{"formula": "MgZnO₂", "sg": "P4/mmm, #123", "xc": "DFT (LDA)", "energy of mixing from MgO and ZnO in the Fm-3m structure [meV/atom]": -14.97}